Calculated properties

Crystal & Symmetry & Functional & Remark & Highest Γ-point phonon frequency [cm⁻¹] \\
\hline
ZrTi2Pd & P4/mmm & PET-OMAD-S (machine-learned potential) & without LO-TO splitting & 234 \\
tetragonal Fe5Al4Si & #123 & SevenNet-0 (machine-learned potential) & without LO-TO splitting & 300 \\